DFT results

Within transition-state theory on rev-vdW-DF2//r²SCAN+rVV10, the ligand transfer F* + SiCl4 → Cl* + SiFCl3, which hands Cl to a top In atom (originally bonded to 3 O and 3 F) on F-terminated bixbyite In2O3(111) (3.4 F nm⁻²) (1.78 nm² supercell) (remark: r2SCAN+rVV10 missed its lab check on barriers) is found to have a log10 of the rate of crossing the barrier in s⁻¹ (from the gas at 1 Torr, per free site, 150 °C) of -5.8, a log10 of the rate of crossing the barrier in s⁻¹ (from the gas at 1 Torr, per free site, 250 °C) of -4.5, a log10 of the rate of crossing the barrier in s⁻¹ (from the gas at 1 Torr, per free site, 350 °C) of -3.6, a log10 of the rate constant of crossing the barrier in s⁻¹ (from the adsorbed state, 150 °C) of 1.5, a log10 of the rate constant of crossing the barrier in s⁻¹ (from the adsorbed state, 250 °C) of 3.4 and a log10 of the rate constant of crossing the barrier in s⁻¹ (from the adsorbed state, 350 °C) of 4.7. Within CCSD(T)//ωB97X-D3(BJ), electron-impact ion-pair formation of Fe⁺ and I⁻ from gas-phase FeI (remark: not checked against measurements; a ground state's spin is unsure) is found to have a thermochemical threshold energy at 0 K of 7.03 eV. The four-layer hexagonal inclusion on (111) in carborundum (SiC) (F-43m) (two-interface total) was studied in DFT (r2SCAN), where its expansion normal to the fault equals 0.035 Å and its step in an electron's potential energy across the fault (going towards the cation face) equals 0.501 eV. Ag3Sb (Pmmn) (r2SCAN structure, axes a < c < b) was studied in HSE06 + Boltzmann transport with a constant mean free path (remark: the same calculation in r2SCAN missed its lab check; a component's sign depends on the scattering that is assumed), where its ordinary weak-field Hall coefficient at 295 K (negative if electron-like) (field along a) equals -26.4 ×10⁻¹⁰ m³/C, its ordinary weak-field Hall coefficient at 295 K (negative if electron-like) (field along b) equals 8.11 ×10⁻¹⁰ m³/C, its ordinary weak-field Hall coefficient at 295 K (negative if electron-like) (field along c) equals 2.40 ×10⁻¹⁰ m³/C and its ordinary weak-field Hall coefficient at 295 K (negative if electron-like) (averaged over directions) equals -5.30 ×10⁻¹⁰ m³/C. One impact of a neutral 50 eV Ar atom on bare monoclinic HfO2(-111) (incident along the normal, aimed at a point 0.1 Å from the highest atom, which is O, on a line that passes 0.10 Å from O at the top and 1.82 Å from Hf 0.9 Å below the top, slab at 0 K, depths below the host's highest atom, negative above it) was studied in r²SCAN molecular dynamics (remark: one trajectory, not a mean), where its kinetic energy of the slab (at 30.8 fs) equals 24.07 eV, its kinetic energy of the slab (at 61.9 fs) equals 27.00 eV, its kinetic energy of the slab (at 90.6 fs) equals 18.50 eV, its kinetic energy of the slab (at 115.9 fs) equals 19.18 eV, its kinetic energy of the slab (at 163.7 fs) equals 18.14 eV and its kinetic energy of the slab (at 189.3 fs) equals 20.25 eV. Within harmonic transition-state theory on r²SCAN+rVV10//rev-vdW-DF2, the loss of one H atom from adsorbed CH3C to the Al/Ni-terminated NiAl(110) surface, leaving CH2C* and H* (remark: the same calculation in rev-vdW-DF2 missed its lab check on barriers) is found to have a log10 of the forward rate constant in s⁻¹ (200 °C) of 5.5, a log10 of the forward rate constant in s⁻¹ (300 °C) of 6.7, a log10 of the forward rate constant in s⁻¹ (400 °C) of 7.6 and a log10 of the backward rate constant in s⁻¹ (300 °C, per site at unit coverages) of 7.2. Within harmonic transition-state theory on r²SCAN+rVV10//rev-vdW-DF2, the loss of one H atom from adsorbed CHNH2 to the Al/Co-terminated CoAl(110) surface, leaving CNH2* and H* (remark: the same calculation in rev-vdW-DF2 missed its lab check on barriers; the saddle is mainly another motion than the bond's breaking; the slab's lower magnetic state isn't used) is found to have a log10 of the forward rate constant in s⁻¹ (200 °C) of 10.9, a log10 of the forward rate constant in s⁻¹ (300 °C) of 11.3, a log10 of the forward rate constant in s⁻¹ (400 °C) of 11.6 and a log10 of the backward rate constant in s⁻¹ (300 °C, per site at unit coverages) of 0.2. One HCl molecule in hydrogenated amorphous carbon (a-C:H, 36 at.% H, C96H54 cell) was studied in transition-state theory on r²SCAN+rVV10 (remark: not checked against measurements; the glass is a bond-switching model; may hold only below about 10^4 Pa; for the intact gas, which may also react with the glass; uncertain by an order of magnitude or more; a real film may be far more permeable; in some cells a lower path may be missing), where its log10 of the permeability in mol/(m s Pa) (dilute gas, 25 °C, median over 5 cells) equals -53.4. the reaction AlBrCl* → AlBr* + Cl* on Al/Sc-terminated Al3Sc(111) was studied in rev-vdW-DF2 (remark: this method puts whole depositions too far uphill), where its reaction energy (each species adsorbed separately) equals -0.07 eV. Within r²SCAN+rVV10, W_5/β-Si3N4(0001) (bare surface) (lowest-lying isomer found, unreacted with the support) (remark: this method missed its lab check; the surface is metastable, as it has a lower form; the flat form isn't level) is found to have a binding energy per atom against isolated adatoms (positive if bound) of -0.10 eV, an energy to detach one atom as an isolated adatom of -0.19 eV, an energy per atom relative to the bulk metal of 1.76 eV and a binding energy per atom against free atoms (positive if bound) of 6.59 eV. Within PBE0-D3(BJ)//ωB97X-D3(BJ), the gas-phase dissociative electron attachment e⁻ + AlMeCl2 → AlMeCl + Cl⁻ (remark: not checked against measurements) is found to have a thermochemical threshold energy at 0 K of 1.45 eV. Within rev-vdW-DF2//r²SCAN+rVV10, tricarbonyl(cycloheptatriene)molybdenum adsorbed on bare Mo(110) slab (surface cell area 1.12 nm²) (remark: this method missed its lab check on desorption; the adsorbed molecule has a nearly broken bond) is found to have a molecular adsorption energy (negative if bound) of -5.33 eV. Within ωB97X-D3(BJ), the saddle point for the gas-phase Pt(CH2CHCH2)2 + Zn(C2H5)2 → Pt(CH2CHCH2)(C2H5) + Zn(CH2CHCH2)(C2H5) ligand-exchange reaction (on the singlet surface) is found to have a Zn-C distance (forming bond) of 2.63 Å and a Zn-C Mayer bond order (forming bond) of 0.25. Within r²SCAN + T-matrix and Boltzmann transport, N at the O position in wurtzite beryllium monoxide (P63mc) (charge state 0, 1 unpaired electron, defect density 1e20 cm⁻³, isotropic average) (remark: this method missed its lab check; leaves out scattering by the defect's spin or reorientation) is found to have a lattice thermal conductivity at 300 K (free paths limited by boundaries to 20 nm) of 46.7 W/(m K), a lattice thermal conductivity at 300 K (free paths limited by boundaries to 100 nm) of 106 W/(m K) and a lattice thermal conductivity at 300 K (free paths limited by boundaries to 1000 nm) of 170 W/(m K). Na at the Ti position in tausonite (strontium titanium trioxide) (under the most favourable growth conditions for the dopant, Δμ_Na = -1.91 eV and Δμ_Ti = -8.87 eV relative to the elemental phases) was studied in r²SCAN with HSE06 band edges + a polaron self-interaction correction (remark: not checked against measurements), where its formation energy with Fermi level at valence band top (charge -2) equals 5.79 eV. the reaction cyclo[C(CH(CH3)2)CHCHC(CH3)(O)CHCH]* → cymene* + O* on Ru(10-11) (cymene: p-cymene) was studied in harmonic transition-state theory on rev-vdW-DF2 (remark: this method missed its lab check on barriers), where its log10 of the forward rate constant in s⁻¹ (200 °C) equals 9.0, its log10 of the forward rate constant in s⁻¹ (300 °C) equals 9.8, its log10 of the forward rate constant in s⁻¹ (400 °C) equals 10.3 and its log10 of the backward rate constant in s⁻¹ (300 °C, per site at unit coverages) equals -1.2. a complex of added hydrogen and a trivalent carbon center (back-bonded to three Si) near the interface in structural model 2 of SiO2-covered polar-face 4H-SiC (0.9 Å deep in 4H-SiC, interface 2, C-face (000-1) 4H-SiC/SiO2) was studied in HISS (remark: one site in one model; a lower structure may be missing; the same calculation in HSE06 missed its lab check), where its binding energy (positive if bound) relative to a free H atom (charge 0 before and after) equals 4.45 eV, its binding energy (positive if bound) relative to a free H atom (Fermi level at the VBM of 4H-SiC) equals 4.45 eV, its binding energy (positive if bound) relative to a free H atom (Fermi level at mid-gap of 4H-SiC) equals 4.45 eV and its binding energy (positive if bound) relative to a free H atom (Fermi level at the CBM of 4H-SiC) equals 2.90 eV. Al at an interstitial site in alpha-quartz silicon(IV) oxide (P3221) was studied in DFT (r2SCAN), where its distance from the Al atom to its nearest neighbour, O (charge +3) equals 1.80 Å, its distance from the Al atom to its nearest neighbour, O (charge +1) equals 1.68 Å and its distance from the Al atom to its nearest neighbour, O (charge -1) equals 1.72 Å. the transfer of one nitrogen atom from adsorbed MoNCl to the Mo/N-terminated β-Mo2N(001) surface to leave adsorbed MoCl was studied in RPBE//rev-vdW-DF2 (remark: the surface itself rearranges), where its activation barrier from the adsorbed reactant equals 0.96 eV. oxygen at the coincidence-lattice interface between the (111) face of Cu and the (0001) face of Ru (interface of 13:12 surface cells, lattices rotated 16.1° relative to each other, Ru strain components -2.7% and -2.7%, one Cu atom per 0.72 nm² replaced by the solute at 0.3 Å from the interface) was studied in DFT (r2SCAN) (remark: not checked against measurements; an idealized interface, with no sites tried inside the Ru; the solute relaxes over 1 Å off that site), where its segregation energy from an interstitial site in bulk Cu (negative if bound) equals -0.49 eV. Within r²SCAN+rVV10, the etch step HCl(g) → Cl (on 4 Cu) + H (on 2 Cu) (HCl breaking its H-Cl bond) on Cu (100) surface, no adsorbates (1.01 nm² supercell) (remark: not checked against measurements; a lower path may exist) is found to have an activation barrier (from the adsorbed state) of 0.04 eV, a transition-state energy (relative to the separated reactants) of -0.26 eV, a reverse barrier of 1.56 eV and an overall barrier (largest rise from any state to a later one) of 0.04 eV. Within LAK on r²SCAN geometries, an O atom (neighbours Ga at 1.78 Å (which has 3 O), Zn at 2.08 Å (4 O), In at 2.15 Å (5 O); 3.0 Å from the defect) at an O vacancy (charge +1; the missing O was bonded to 2 In, 1 Ga and 1 Zn; nearest metals In at 2.4 Å, In at 2.4 Å, Zn at 2.5 Å, Ga at 2.7 Å and Ga at 3.2 Å) in amorphous In-Ga-Zn oxide (In:Ga:Zn = 2:1:3) (remark: not checked against measurements; a learned potential made the glass; it may ionize in a larger cell; this form is never the stable one in HSE06) is found to have an isotropic ¹⁷O hyperfine coupling of -44.2 MHz, a principal ¹⁷O hyperfine value (smallest in size) of -31.2 MHz, a principal ¹⁷O hyperfine value (middle in size) of -32.1 MHz and a principal ¹⁷O hyperfine value (largest in size) of -69.4 MHz. interstitial oxygen in amorphous indium zinc oxide (In:Zn = 2:1) (site forming a peroxide in charge state 0, one O bonded to Zn (2.08 Å) and two In (2.18 and 2.44 Å), the other to two In (2.26 and 2.27 Å)) was studied in HISS (remark: a learned potential made the glass; not checked against measurements, and a related check on crystals missed; a single hole may be bound too weakly; one site in one model; includes a lasting rearrangement of the glass), where its effective correlation energy U equals -1.35 eV. Within LAK on r²SCAN geometries, crystalline Si3Ge (P-4m2) with 2.5×10²⁰ cm⁻³ of C impurities at 2.08% Ge-site occupancy (non-SOC calculation, ordered alloy host at its undoped r2SCAN lattice constants, periodic neutral impurity array) (remark: not checked against measurements) is found to have a dopant scattering potential for electrons (rms matrix element times cell volume, between states 0.38 Å⁻¹ apart and 0.18 eV from the band edge) of 94 eV Å³.